First-principles data

[r²SCAN] VMnBa2O6 (P4/mmm, no. 123) (remark: doubtful: it includes the strain energy of another functional's geometry): formation enthalpy = -2.75 eV per atom
[PBE] ordered Ta0.5Nb0.5P (P-6m2, no. 187): formation enthalpy = -0.98 eV per atom
[PBEsol+D3(BJ)] B3PSb2 (P3m1, no. 156) (remark: doubtful: it includes the strain energy of another functional's geometry): formation enthalpy = 0.21 eV per atom
[PBE+U] AlEu2Si6 (C2/m, no. 12): formation enthalpy = -0.27 eV per atom
[r²SCAN] AlGa5N6 (R3, no. 146): formation enthalpy = -0.85 eV per atom
[SevenNet-l3i5 (machine-learned potential)] ordered MoGe0.5Sn0.5 (P3m1, no. 156): formation enthalpy = 0.32 eV per atom
[PBE+D3(BJ)] ReMoS3Te (P3m1, no. 156): formation enthalpy = -0.55 eV per atom
[PBE] NiTiSi4 (Amm2, no. 38): formation enthalpy = -0.20 eV per atom